First-principles data

Within r2SCAN+rVV10, zirconium(IV) chloride [P21/c] is found to have a net magnetic moment of 0.00 μB/atom.
Within r2SCAN+rVV10, Ba40 Bi15 C1 Mo1 O15 [Cm] is found to have a net magnetic moment of 0.00 μB/atom.
Within r2SCAN+rVV10, magnesium fluoroborate [P-3m1] is found to have a net magnetic moment of 0.00 μB/atom.
H1 Li3 O1 Pt1 S2 [Immm] was studied in r²SCAN, where its net magnetic moment equals 0.00 μB/atom.
Within r²SCAN, Ca6 Mg19 Sc4 [F-43m] (remark: the magnetic order is undecided) is found to have a net magnetic moment of 0.05 μB/atom.
Ca4 Hf1 N4 [I-42m] was studied in r2SCANh, where its net magnetic moment equals 0.00 μB/atom.
Within r2SCAN+rVV10, thallium monosulfide [C2/c] is found to have a net magnetic moment of 0.00 μB/atom.
Within r2SCAN+rVV10, Bi2 Hg1 Sn1 [Pmmn] is found to have a net magnetic moment of 0.00 μB/atom.
Within r2SCAN+rVV10, ordered Mg0.8Cd0.2S [I-4] is found to have a net magnetic moment of 0.00 μB/atom.
Within r2SCAN+rVV10, Mg1 N2 Sr2 [I4/mmm] is found to have a net magnetic moment of 0.00 μB/atom.
Ba3 Bi2 O1 [Cmcm] was studied in r2SCAN+rVV10, where its net magnetic moment equals 0.00 μB/atom.
O6 Sc1 Ti2 V1 [R3] was studied in r²SCAN, where its net magnetic moment equals 0.00 μB/atom.
Within r²SCAN, AuCu3-type ScIn3 is found to have a net magnetic moment of 0.00 μB/atom.
Within r2SCAN+U+rVV10, Na2Li3Fe5O10 [Pna21] is found to have a net magnetic moment of 0.00 μB/atom.
Bi1 Ge1 Te2 [P-3m1] was studied in r2SCAN+rVV10, where its net magnetic moment equals 0.00 μB/atom.
Within GGA-PBEsol, Ir1 Ta3 [Pm-3n] is found to have a net magnetic moment of 0.00 μB/atom.
Within r2SCANh, Al8 As7 Bi1 S8 Zn8 [Cm] is found to have a net magnetic moment of 0.00 μB/atom.
Al2 Ga1 Ge1 Ir4 Rb1 [P4/nmm] was studied in r2SCAN+rVV10, where its net magnetic moment equals 0.00 μB/atom.
Al6 Bi1 Ir5 O24 Zn6 [P-3m1] was studied in r²SCAN, where its net magnetic moment equals 0.00 μB/atom.
Within r²SCAN, Ca2 Hf1 O6 Zr1 [R3] is found to have a net magnetic moment of 0.00 μB/atom.
Within r2SCAN+rVV10, Au1 Cs1 In4 Rb1 Tl2 [I4mm] is found to have a net magnetic moment of 0.00 μB/atom.
Al2 Ga2 O5 [C2/c] was studied in HSE06, where its net magnetic moment equals 0.00 μB/atom.
Within r²SCAN, Ca8Y4Cu3O6N6 [Immm] is found to have a net magnetic moment of 0.00 μB/atom.
Ba1 Ni1 Sr4 [C2/c] was studied in r²SCAN, where its net magnetic moment equals 0.03 μB/atom.